Computed values

RPBE run on one gold atom adsorbed on the bare (001) face of β-phase Mo₂N, unreacted with the surface (remark: the same calculation in r2SCAN+rVV10 missed its lab check) finished: binding energy against the free atom (positive if bound) = 2.91 eV
r²SCAN+rVV10 run on CO₂ on θ = 0.25 ML O (hcp hollows, 2×2) on Ru(0001), coverage 0.99 per nm², intact (remark: not checked against measurements) finished: adsorption energy (negative if bound) = -0.47 eV
PBEsol ΔSCF on r²SCAN+rVV10 geometries run on clean C54-TiSi₂(001), C atom (bonded to H and 2 C; one of 4 alike) of intact adsorbed CoCp2, coverage 0.64 per nm² (remark: its lab check passed, but had no case like this; the thin slab distorts; the surface is metastable, as it has a lower form; partly dissociated, with a bond stretched by over 18%; a charge-transfer final state, so the main line may lie higher) finished: core-level C 1s binding energy (from the Fermi level, calibrated to one measured line) = 283.79 eV
DFT (r2SCAN) run on a-InGaZnO₄ (cooling rate 3 K/ps), O atom (bonded to 1 Ga and 3 Zn; 2.68 Å from the defect) at interstitial H (charge -1; as H on metal; nearest metals Zn at 1.6 Å, Ga at 2.0 Å, Zn at 2.2 Å, Zn at 2.8 Å and Ga at 2.9 Å) (remark: not checked against measurements; a learned potential made the glass; usually not the lowest form at this charge; without the cell's charged background, about 0.2 eV higher per unit of positive charge; with the core hole its sign may differ) finished: initial-state O 1s binding-energy shift (relative to its element's mean in the defect-free film) = 0.57 eV, initial-state O 1s binding-energy shift (relative to the same atom without the defect) = -0.14 eV
one-shot HSE06 on r²SCAN+rVV10 orbitals and geometries run on freestanding (100)-oriented monoclinic ZrO₂ (P21/c) thin film with a thickness of 6 cation layers, with 3 H2O taken up on each face per 28 Å² cell (remark: the same calculation in r2SCAN+rVV10 missed its lab check) finished: surface energy (mean of both faces, relative to the crystal and free H2O at 0 K) = -0.24 J/m², energy change from the bare film (per H2O taken up, negative if favorable) = -1.076 eV
PBEsol on r²SCAN+rVV10 geometries run on Pca2_1 Hf₀.₅Zr₀.₅O₂ (101) slab in vacuum (8 cation layers), polar axis c, Hf and Zr in alternate planes, at +1.5% biaxial strain, bare (remark: not checked against measurements; includes the effect of the field from its faces' net charge; it may have no barrier to the lower form; only metastable) finished: excess energy per surface area (mean of both faces, relative to the equally strained crystal) = 1.727 J/m², energy relative to the bulk monoclinic (P21/c) phase without strain = 585.0 meV per cation
r²SCAN+rVV10 run on otherwise H-covered Si(001)-2×1 with rebonded SB steps, reaction Si3H8(g) → SiH(SiH3)2* + H* (dissociative adsorption) at two neighbouring rebonded atoms at a step's foot (bare Si and bare Si), 4.73 nm² cell finished: zero-point correction to the adsorption energy before reaction = 0.00 eV, zero-point correction to the reaction energy (from the separated reactants to the product) = 0.04 eV
RPBE//rev-vdW-DF2 run on NH3 adsorbed on Mo(321) precovered with 9.0 C per nm², 1.11 nm² cell (remark: the same calculation in rev-vdW-DF2 missed its lab check on clean surfaces; the surface itself rearranges; the search may have missed a lower arrangement of the layer; may include a further rebuilding of the surface) finished: adsorption energy (negative if bound) = -0.88 eV, change in adsorption energy from the clean surface (positive if weaker) = -0.12 eV
LAK on r²SCAN geometries run on amorphous In-Ga oxide (In:Ga = 2:1), O atom (bonded to 2 In and 1 Ga at 1.81 to 2.13 Å), defect-free, quenched sample 1 (remark: such values missed their lab check; a learned potential made the glass) finished: quadrupole coupling C_Q of ¹⁷O = 5.57 MHz
r²SCAN+rVV10 run on organosilicate glass (SiCOH) with CH3/Si = 2/3 (Si₂₇C₁₈O₄₅H₅₄ model), reaction Si-O + H2O → Si-OH + H-O of one molecule with one Si-O bond, at one 1.64 Å bond picked for a low product, with the attacked Si bonded to 3 O and 1 C, and the leaving O to 2 Si at an angle of 140° to the bond, with the molecule beside it, before it reacts (remark: the glass is a bond-switching model) finished: Bader charge of the attacked Si = 3.16 e, Bader charge of the leaving O = -1.65 e, Bader charge of the molecule's O = -1.23 e, Bader charge of the transferred H = 0.61 e
HSE06 on r²SCAN geometries run on amorphous 4:1:1 indium-gallium-zinc oxide, O atom (bonded to 3 In and 1 Zn; 2.96 Å from the defect) at an O vacancy holding one H (charge -1; as H on metal; the missing O was bonded to 3 In and 1 Zn; nearest metals Ga at 1.7 Å, In at 1.7 Å, In at 2.5 Å, In at 2.9 Å and Zn at 3.2 Å) (remark: such values missed their lab check; a learned potential made the glass; metals trap two of the electrons, and in HSE06 such forms are almost never as stable as charge +1) finished: quadrupole coupling C_Q of ¹⁷O = 2.26 MHz
transition-state theory on HSE06-D3(BJ)//r²SCAN+rVV10 run on hydrogen-passivated Si₀.₅Ge₀.₅(100)-(2×1) surface with a single H on every dimer atom, reaction Si-H* + Hf(NMe2)4 → Si-Hf(NMe2)3* + HNMe2 (Hf(NMe2)4 = tetrakis(dimethylamido)hafnium), 1.22 nm² cell, gas at 10 Pa (remark: r2SCAN+rVV10 missed its lab check on sticking probabilities; a lower path may exist; one random arrangement of the alloy; with estimated vibrations) finished: log10 of the rate constant of the reaction from the adsorbed state in s⁻¹ (250 °C) = 7.3
DFT (LDA) run on wurtzite GaN doped with Sc (33.3% of all cation sites), with the dopants restricted to alternating c-planes, stress-free, Ga32Sc16N48 cell, uniform polarization reversal through the layered hexagonal structure (remark: not checked against measurements) finished: switching barrier = 197.8 meV per formula unit, energy of the reversed state relative to the start, with the dopants left in place = 0.2 meV per formula unit
ωB97M(2)//PBE0-D3(BJ) run on gas-phase reaction Hf(MeCp)(OH)3 → Hf(MeCp)(OH)2 + OH (remark: not checked against measurements) finished: bond dissociation enthalpy at 298 K = 518.0 kJ/mol
DFT (r2SCAN) run on alpha-quartz SiO₂ (P3₂21), Si-site Cr (Cr_{Si}), in its lowest form at each charge (remark: the supercell may bias an open shell's anisotropy; not checked against measurements) finished: lowest principal value of the elastic dipole (positive if it expands the crystal) (charge +1, Fermi level at the valence band top) = -0.9 eV, middle principal value of the elastic dipole (positive if it expands the crystal) (charge +1, Fermi level at the valence band top) = -0.5 eV, highest principal value of the elastic dipole (positive if it expands the crystal) (charge +1, Fermi level at the valence band top) = 1.1 eV
r²SCAN-D4//ωB97X-D3(BJ) run on the gas-phase dissociative ionization e⁻ + IrHCl3 → IrHCl2⁺ + Cl + 2 e⁻ (remark: not checked against measurements) finished: thermochemical threshold energy at 0 K = 12.01 eV
DD-r²SCAN run on HfO2 (Pca21), vacancy of Hf, net spin 0 μB at charge 0 and 1 μB at charge -1 (remark: the same atoms are lower as another defect; a lower electronic state was found; the carrier changes its orbital on the way; one vibration describes it poorly; such barriers missed their lab check, and real ones can be far lower) finished: Marcus capture barrier (electron capture at charge 0) = 0.18 eV, classical capture barrier from the configuration-coordinate curves (hole capture at charge -1) = 0.30 eV, Marcus capture barrier (hole capture at charge -1) = 0.19 eV
a collision-limit estimate on ωB97M(2)//PBE0-D3(BJ) run on gas-phase reaction BiH2(OtBu) → BiH2 + OtBu (remark: not checked against measurements) finished: log10 of an upper bound on the high-pressure rate constant in s⁻¹ (200 °C) = -7.8, log10 of an upper bound on the high-pressure rate constant in s⁻¹ (300 °C) = -3.2, log10 of an upper bound on the high-pressure rate constant in s⁻¹ (400 °C) = 0.0
RPBE run on Ni, N interstitial migration, path: the lowest for long-range travel finished: migration barrier = 1.25 eV
ωB97M-V//PBE0-D3(BJ) run on gas-phase reaction Si(tBu)Cl3 → SiHCl3 + Me2C=CH2 (remark: not checked against measurements) finished: reaction enthalpy at 298 K = 129.8 kJ/mol, Gibbs energy of reaction at 298 K and 1 bar = 76 kJ/mol, Gibbs energy of reaction at 500 K and 1 bar = 38 kJ/mol, Gibbs energy of reaction at 700 K and 1 bar = 1 kJ/mol
ωB97M(2)//PBE0-D3(BJ) run on the gas-phase reaction BBr3(NCMe) → BBr3 + MeCN, NCMe: acetonitrile (remark: this method missed its lab check) finished: bond dissociation enthalpy at 298 K = 44.5 kJ/mol
RPBE ΔSCF on r²SCAN+rVV10 geometries run on CoSi₂(111) (bare, Si-Co-Si termination), C atom (bonded to H, 2 C and Hf; one of 5 alike) of intact adsorbed HfCp(NMe2)3, coverage 0.91 per nm² (remark: not checked against measurements; the hole is probably overscreened in this small cell; a charge-transfer final state, so the main line may lie higher) finished: core-level C 1s binding-energy shift (relative to C bonded to H, 2 C and Hf in gaseous HfCp(NMe2)3, after adding the adsorbate-free surface's work function) = 0.35 eV
ωB97M-V//ωB97X-D3(BJ) run on the gas-phase dissociation TaCl4(acac)⁺ → TaCl3(acac) + Cl⁺, acac: acetylacetonato (remark: not checked against measurements) finished: dissociation energy at 0 K = 7.91 eV
DFT (r2SCAN) run on AlRu (Pm-3m), helium trapped by the aluminum vacancy (remark: not checked against measurements; the lone vacancy reconstructs, with one Ru atom moved from its own site to a site of Al) finished: log10 of the vacancies per host atom needed to trap half of the He (100 °C) = -40.4, log10 of the vacancies per host atom needed to trap half of the He (400 °C) = -22.4, log10 of the vacancies per host atom needed to trap half of the He (800 °C) = -14.0
ωB97M-V/SMD//B3LYP-D4 with no outer waters run on aqueous conversion of [TiO(C2H3O2)2(H2O)2] (distorted pentagonal bipyramidal, singlet, ligand bound by 4 carboxyl O) to [Ti(C2H3O2)(C2H4O2)(OH)3] (octahedral, singlet, ligand bound by 3 carboxyl O, protonated at carboxyl O), balanced by liquid water; ligand, in any protonation state: acetate (remark: not checked against measurements) finished: standard Gibbs energy change at 25 °C = 10.2 kJ/mol
DFT-PBEsol run on the (30-32)[1-210] symmetric tilt grain boundary in hcp Os (remark: not checked against measurements) finished: work of separation = 6.00 J/m²
DFT (r2SCAN) run on amorphous 3:1:2 indium-gallium-zinc oxide, O atom (bonded to 3 In and 1 Zn; 3.72 Å from the defect) at interstitial H (charge +1; as a hydroxyl; nearest metals Zn at 2.4 Å, In at 2.5 Å, In at 2.7 Å, Ga at 3.0 Å and In at 3.0 Å) (remark: not checked against measurements; a learned potential made the glass; without the cell's charged background, about 0.2 eV higher per unit of positive charge; with the core hole its sign may differ) finished: initial-state O 1s binding-energy shift (relative to its element's mean in the defect-free film) = -0.10 eV, initial-state O 1s binding-energy shift (relative to the same atom without the defect) = 0.13 eV
optB88-vdW//rev-vdW-DF2 run on the reaction Zn(C2H5)(hfac)* → Zn(hfac)* + C2H5* on Rh(111), hfac: hexafluoroacetylacetonate (remark: this method puts whole depositions too far uphill) finished: reaction energy (each species adsorbed separately) = -0.07 eV
DFT (r2SCAN) run on β-Si₃N₄, P-P pair (P_{Si}–P_{Si}), charge 0, Cs symmetry, local vibrational mode: the highest of 4, mainly a stretch of N-P finished: share of the mode's kinetic energy (on an N 1.54 Å from the defect's P) = 0.74, share of the mode's kinetic energy (on the defect's P) = 0.18, share of the mode's kinetic energy (on a nearby Si) = 0.03
hybrid DFT (HSE06) run on interstitial H near the interface of amorphous Al2O3 on amorphous In3GaZn2O8, 0.2 Å into the amorphous Al2O3 from interface 2, bonded to 1 O at charge +1, bonded to 1 Ga at charge -1 (remark: one site in one model) finished: net spin moment (charge state -1) = 0.00 μB, length of the H atom's shortest bond, to Ga (charge state -1) = 1.521 Å, intrinsic atomic orbital (IAO) charge of the H atom (charge state -1) = -0.13 e
transition-state theory on optB88-vdW//r²SCAN+rVV10 run on Al₂O₃ (amorphous, bare surface), bis(ethylcyclopentadienyl)ruthenium adsorbed, 1.11 nm² cell, gas at 10 Pa (remark: not checked against measurements; includes a rearrangement of the surface; one patch of a glass that a learned potential made) finished: log10 of the equilibrium fractional coverage by the intact molecule, ignoring reactions (250 °C) = 0.0
RPBE + transition-state theory with r²SCAN vibrations run on AlMo₃ (Pm-3n), 0.2 at.% excess Mo (remark: the same calculation in r2SCAN missed its lab check on diffusion in compounds; a lower path may exist) finished: Arrhenius activation energy at 300 °C of the net-transport (not tracer) diffusivity of Al = 5.55 eV, log10 of the net-transport (not tracer) diffusivity of Al in cm²/s at 100 °C = -75.7, log10 of the net-transport (not tracer) diffusivity of Al in cm²/s at 300 °C = -49.9, log10 of the net-transport (not tracer) diffusivity of Al in cm²/s at 400 °C = -42.6